DFT results

| Compound | Method | Adsorbate net charge from Bader charge analysis [e] | Work function change upon adsorption at one adsorbate per 1.59 nm² [eV] | Maximum harmonic vibrational wavenumber of the adsorbate [cm^-1] |
|---|---|---|---|---|
| cyclo[C(C(CH)(CH3))CHCHC(CH2)CHCH] adsorbed on Ru(0001) | rev-vdW-DF2 | -0.88 | -0.90 | 3085 |